DFT results

| Crystal | System | Functional | Remark | off-normal tilt of the molecular chains [°] |
|---|---|---|---|---|
| adsorbate-free Cu(111) surface | ordered monolayer of the alkyne C6H10 (R-C≡CH → RCC* + ½ H2, R = butyl), areal density 3.64 nm⁻², 1-molecule supercell | rev-vdW-DF2 | this kind of calculation missed its lab check; such tilts were far too large | 66 |
| clean monoclinic HfO2(001) | ordered monolayer of the amine C4H11N (R-NH2 → RNH2*, R = butyl), areal density 3.79 nm⁻², 1-molecule supercell | rev-vdW-DF2 | this kind of calculation missed its lab check; such tilts were far too large | 62 |
| bare W(110) | ordered monolayer of the alcohol C18H38O (R-OH → RO* + ½ H2, R = octadecyl), 4.72 molecules per nm², 1 per cell | rev-vdW-DF2 | this kind of calculation missed its lab check; such tilts were far too large | 34 |
| bare Ru(0001) | ordered monolayer of the phosphonic acid C11H26NO3P (R-PO(OH)2 → RPO3H* + ½ H2, R = 11-aminoundecyl), 3.17 molecules per nm², 1 per cell | rev-vdW-DF2 | this kind of calculation missed its lab check; such tilts were far too large | 54 |
| adsorbate-free Mo(110) surface | ordered monolayer of the thiol C10H5F17S (R-SH → RS* + ½ H2, R = 1H,1H,2H,2H-perfluorodecyl), areal density 3.58 nm⁻², 1-molecule supercell | rev-vdW-DF2 | this kind of calculation missed its lab check; such tilts were far too large | 27 |
| Al2O3(0001) (α phase, clean surface) | ordered monolayer of the carboxylic acid C13H26O2 (R-COOH → RCOO* + H*, R = dodecyl, H* on a surface anion), areal density 5.11 nm⁻², 1-molecule supercell | rev-vdW-DF2 | this kind of calculation missed its lab check; such tilts were far too large | 31 |
| adsorbate-free Co(0001) surface | ordered monolayer of the phosphonic acid C11H25O4P (R-PO(OH)2 → RPO3H* + ½ H2, R = 11-hydroxyundecyl), areal density 4.76 nm⁻², 1-molecule supercell | rev-vdW-DF2 | this kind of calculation missed its lab check; such tilts were far too large | 22 |
| bare Cu2O(111) | ordered monolayer of the carboxylic acid C7H5F9O2 (R-COOH → RCOO* + H*, R = 1H,1H,2H,2H-perfluorohexyl, H* on a surface anion), 1.61 molecules per nm², 1 per cell | rev-vdW-DF2 | this kind of calculation missed its lab check; such tilts were far too large; a non-stoichiometric surface may be more stable; includes a rearrangement of the surface | 90 |